Formula, Symmetry, Method, Hyperbolic window width [eV], ⟨ε2^inter⟩ (800–2500 nm)
PdIn6Bi2, "P-62m, #189", r²SCAN+rVV10, 0.00, 75